DFT results

Sn2Al2KRb [P4mm, tetragonal] | hybrid DFT (HSE06) | calculated band gap: 0.00 eV
ScPt6Cu [P4/mmm] | DFT (r2SCAN) | calculated band gap: 0.00 eV
IrHfSi [Pnma, orthorhombic] | DFT (r2SCAN) | calculated band gap: 0.00 eV [experiment: band gap = 0 eV (C37 (Co2Si type), a metal, no gap)]
Sn2K2RbCl7 [Imm2, orthorhombic] | hybrid DFT (HSE06) | calculated band gap: 2.99 eV
Pt3HfMg2 [P-3m1, trigonal] | DFT (r2SCAN) | calculated band gap: 0.00 eV
RhSbTe4 [P2/m, monoclinic] | hybrid DFT (HSE06) | calculated band gap: 0.00 eV
In3FeY8 [P63mc, hexagonal] | DFT (r2SCAN) | calculated band gap: 0.00 eV
K2ZrSi3O9·H2O [P212121] | hybrid DFT (HSE06) | calculated band gap: 6.81 eV
Ho(CH3ON)2(HCO2)3 [C2] | hybrid DFT (HSE06) (remark: 4f levels left out) | calculated band gap: 6.43 eV
C18H12N6 [P-1, triclinic] | hybrid DFT (HSE06) | calculated band gap: 3.85 eV
HgMgAg2Cl6 [R3, rhombohedral] | DFT (r2SCAN) | calculated band gap: 1.73 eV
C8H16Ag2N8Pt [P-1] | r2SCAN+rVV10 | calculated band gap: 2.62 eV
Sr2CuWO6 [C2/m] | hybrid DFT (HSE06) | calculated band gap: 3.85 eV
C34H38N4O2 [P-1, triclinic] | hybrid DFT (HSE06) | calculated band gap: 1.74 eV
Zn3Fe2Se6O18 [P21/c, monoclinic] | hybrid DFT (HSE06) | calculated band gap: 3.57 eV
InSc3S6 [R3, rhombohedral] | hybrid DFT (HSE06) | calculated band gap: 2.40 eV
VRh4Zn3 [Pmmm] | DFT (r2SCAN) | calculated band gap: 0.00 eV
PuTlNa2Cl6 [R3, rhombohedral] | hybrid DFT (HSE06) | calculated band gap: 3.67 eV
Pu3PaK3Se8 [R-3m, rhombohedral] | hybrid DFT (HSE06) | calculated band gap: 1.87 eV
Nb3VTe6 [P6322] | hybrid DFT (HSE06) | calculated band gap: 0.00 eV
TmLi3As2 [P-3m1, trigonal] | DFT (r2SCAN) (remark: 4f levels left out) | calculated band gap: 0.49 eV
LiNbO3-type magnesium metastannate | hybrid DFT (HSE06) | calculated band gap: 4.14 eV [experiment: MgSnO3 (phase not stated): optical gap = 3.38 eV (film, direct allowed, spray-deposited from 1:1 Mg:Sn solution, annealed at 500 C, Tauc plot)]
SnPtCa2 [P21/m, monoclinic] | hybrid DFT (HSE06) | calculated band gap: 0.00 eV
GdSc3B4O12 [R32, rhombohedral] | DFT (r2SCAN) | calculated band gap: 3.97 eV